Computed values

We ran r²SCAN on TiIrGe (space group F-43m) and found that its formation enthalpy is -0.73 eV atom⁻¹. We ran r2SCAN+D4 on orthorhombic SrHg<sub>2</sub>O<sub>3</sub> (space group No. 71) (remark: doubtful: it includes the strain energy of another functional's geometry) and found that its formation enthalpy is -1.17 eV atom⁻¹. When trigonal Hf<sub>3</sub>ScP<sub>4</sub> (space group No. 156) is calculated with r²SCAN, the formation enthalpy is -1.50 eV atom⁻¹. When cubic Cs2AgIrCl6 (space group Fm-3m) is calculated with MACE-MPA-0 (machine-learned potential), the formation enthalpy is -1.21 eV atom⁻¹. When rhombohedral ScInS<sub>2</sub> (space group No. 166) is calculated with RPA@r2SCAN, the formation enthalpy is -1.58 eV atom⁻¹. We ran PET-OMAD-S (machine-learned potential) on CaZnGa2 (space group R-3m) and found that its formation enthalpy is -0.34 eV atom⁻¹. We ran HSE06 on tetragonal Pd<sub>2</sub>CuAl<sub>4</sub> (space group No. 123) (remark: doubtful: it includes the strain energy of another functional's geometry) and found that its formation enthalpy is -0.69 eV atom⁻¹. We ran rev-vdW-DF2 on tetragonal Ba<sub>2</sub>SrCa<sub>7</sub>Zn<sub>2</sub> (space group No. 107) (remark: doubtful: it includes the strain energy of another functional's geometry) and found that its formation enthalpy is -0.05 eV atom⁻¹. When rhombohedral Cu<sub>3</sub>TaS<sub>3</sub>Te (space group No. 160) is calculated with LDA+SOC (remark: doubtful: it includes the strain energy of another functional's geometry), the formation enthalpy is -0.55 eV atom⁻¹. When D03 Mn<sub>3</sub>Ga (space group No. 225) is calculated with r2SCAN+rVV10 (remark: not the ground state; doubtful: it includes the strain energy of another functional's geometry), the formation enthalpy is 0.02 eV atom⁻¹. We ran HSE06 on SrAu2Al2 (space group I4/mmm) (remark: doubtful: it includes the strain energy of another functional's geometry) and found that its formation enthalpy is -0.64 eV atom⁻¹. We ran WC on Mg3HfTi2Ir3Ga3 (space group Imm2) (remark: doubtful: it includes the strain energy of another functional's geometry) and found that its formation enthalpy is -0.56 eV atom⁻¹. We ran HSE06 on tetragonal Ti<sub>3</sub>HfCN<sub>3</sub> (space group No. 107) and found that its formation enthalpy is -1.63 eV atom⁻¹. When hexagonal Y<sub>3</sub>IrPd<sub>2</sub>Al<sub>3</sub> (space group No. 189) is calculated with PET-OMat-S (machine-learned potential), the formation enthalpy is -0.91 eV atom⁻¹. We ran PBEsol on cubic Nb<sub>3</sub>Te (space group No. 223) and found that its formation enthalpy is -0.24 eV atom⁻¹. We ran r²SCAN on rhombohedral Mg<sub>2</sub>CoCu<sub>3</sub> (space group No. 166) and found that its formation enthalpy is 0.04 eV atom⁻¹.